DFT results

Crystal, Space group, Case, Method, Surface energy [J/m^2]
(100)-oriented orthorhombic HfNTi surface, No. 65, 3.5 Å slab, DFT-PBEsol, 2.30